Task: estimate the r²SCAN result for a silicon vacancy near the interface of HfO2/SiO2 on the (110) surface of Si (0.8 Å into the Si from interface 1, the upper (110) face of Si against SiO2, at a site bonded to 1 O + 3 Si) (remark: one site in one model; shallow levels aren't counted; includes a wider rearrangement of the stack).
Answer: charge state of lowest formation energy over the whole Si band gap 0.00 e

Task: estimate the r²SCAN result for a Si dangling bond (backed by three O) with Al in place of the Si near the interface of SiO2 on Si(110) (4.3 Å into the amorphous SiO2 from interface 2) (remark: one site in one model; shallow levels aren't counted).
Answer: charge state of lowest formation energy over the whole Si band gap 0.00 e